Crystal	Symmetry	Method	Maximum PM-phase persistent d-shell moment [μB]	Largest instantaneous d-shell magnetic moment [μB]
Mn₂Fe₃Ga₃	Pmmm	PBEsol+DMFT	2.812	3.160